Computed values

formula & symmetry & method & remark & total energy with respect to the rutile-type structure [meV/atom] \\
\hline
tetragonal GeO2 (germania) & I4_1/amd & LDA (VWN) & doubtful: it includes the strain energy of another functional's geometry & 87.80 \\